Calculated properties

| formula | case | functional | remark | CBM spin splitting (minority − majority) [eV] |
|---|---|---|---|---|
| bulk SiGe (F-43m) in which 3.12% of the germanium sites are occupied by cadmium (impurity density 7.3×10²⁰ cm⁻³) | ordered alloy phase, periodic dopants in the neutral charge state, undoped r2SCAN lattice vectors, spin-orbit effects omitted | HSE06 on r²SCAN geometries | not checked against measurements; unreliable, as the coarse k-mesh may polarize the carriers falsely; its carriers are neither clearly free nor bound | 0.016 |